DFT results

CuIn₄SbS₈ (R3m) was studied in DFT-r2SCAN, where its reflectivity (450 nm) equals 30 %, its reflectivity (550 nm) equals 32 %, its reflectivity (633 nm) equals 31 % and its reflectivity (650 nm) equals 31 %. Within DFT-r2SCAN, MnRh₃Ge₂ (P6₃/mmc) is found to have a reflectivity (450 nm) of 47 %, a reflectivity (550 nm) of 52 %, a reflectivity (633 nm) of 56 % and a reflectivity (650 nm) of 57 %. TiMnPd₂ (I4/mmm) was studied in DFT-r2SCAN, where its reflectivity (450 nm) equals 52 %, its reflectivity (550 nm) equals 53 %, its reflectivity (633 nm) equals 51 % and its reflectivity (650 nm) equals 51 %. Within DFT-r2SCAN, LaCoNiGe2 (I-4m2) is found to have a reflectivity (450 nm) of 40 %, a reflectivity (550 nm) of 41 %, a reflectivity (633 nm) of 44 % and a reflectivity (650 nm) of 45 %. Within DFT-r2SCAN, ScNi₄Au (F-43m) is found to have a reflectivity (450 nm) of 53 %, a reflectivity (550 nm) of 62 %, a reflectivity (633 nm) of 69 % and a reflectivity (650 nm) of 69 %. AuCu3-type UGe₃ was studied in DFT-r2SCAN, where its reflectivity (450 nm) equals 61 %, its reflectivity (550 nm) equals 63 %, its reflectivity (633 nm) equals 64 % and its reflectivity (650 nm) equals 64 %. Ca₃Au₄Sn₂ (C2/m) was studied in DFT-r2SCAN, where its reflectivity (450 nm) equals 54 %, its reflectivity (550 nm) equals 53 %, its reflectivity (633 nm) equals 53 % and its reflectivity (650 nm) equals 53 %. Within DFT-r2SCAN, Zr₂Cu₂Zn₁₅ (R-3m) is found to have a reflectivity (450 nm) of 48 %, a reflectivity (550 nm) of 49 %, a reflectivity (633 nm) of 53 % and a reflectivity (650 nm) of 54 %.